Computed values

We ran r2SCANh on BiNbO4 (I41/a) and found that its calculated Eg is 4.0 eV. In experiments on BiNbO4 (phase not stated), the band gap is 2.6 eV.

We ran PET-OMAD-S+D3(BJ) (machine-learned potential) on In3PAsSb (P3m1) and found that its B0 is 56 GPa.

When tetragonal ScCo2Sn (P4/mmm, tetragonal) (P4/mmm order with 67% unlike pairs) is calculated with HSE, the net magnetization is 0.3 μB/atom. Experimentally, ScCo2Sn (Fm-3m) has a saturation moment per atom of 0.255 μB (at 4.2 or 5 K).

We ran AM05+U on tetragonal AmOCl (P4/nmm, tetragonal) (+2.25% uniaxial strain along [110]) and found that its largest local magnetic moment (spin contribution) is 6.115 Bohr magnetons.

When cubic AsTe (Fm-3m, cubic) (+2.4% shear strain between [001] and [110]) is calculated with DFT-LDA (remark: doubtful: the k-mesh, or the interpolation on it, may be too coarse), the strain energy is 0.156 meV/atom and the shear stress component is 0.149 GPa.

When orthorhombic CuNiO2 (Pmmm, orthorhombic) (+0.5% uniaxial strain along [010]) is calculated with r²SCAN, the DOS within ~0.4 eV of EF is 0.495 states/eV per atom, the strain energy is 0.144 meV/atom and the uniaxial stress (+ tensile, − compressive) is 1.002 GPa.

When tetragonal Th2NiSnN2As2 (P-4m2, tetragonal) is calculated with MACE-MPA-0 (machine-learned potential), the heat of formation is -1.0 eV atom⁻¹.

We ran r2SCAN+D3(BJ) on trigonal TaW3SSe7 (P3m1, trigonal) (-0.5% uniaxial strain along [11-20]) and found that its a is 3.319 Å, its c is 25.86 Å, its mass per unit volume is 8.892 g cm⁻³, its mean nearest-neighbour distance is 2.523 Å, its minimum first-shell distance around Ta is 2.562 Å and its first-shell Ta bond distance (max.) is 2.567 Å.

When tetragonal SrCu2O2 (I41/amd, tetragonal) (+1% biaxial strain in the (100) plane) is calculated with r²SCAN, the mh* (harmonic average over directions) is 0.822 m0, the strain energy is 1.428 meV/atom and the mean in-plane stress σ∥ (positive = tensile) is 1.699 GPa.

When tetragonal UAuC2 (P4/nmm, tetragonal) is calculated with GGA-PBEsol, the heat of formation is 0.4 eV atom⁻¹.

We ran PET-OMat-S (machine-learned potential) on orthorhombic HfNb3Mo2Ge4 (Amm2, orthorhombic) and found that its volume per atom is 17 Å³/atom.

We ran GGA-PBEsol on orthorhombic PbCd2HgSe4 (Ama2, orthorhombic) and found that its volume per atom is 31 Å³/atom.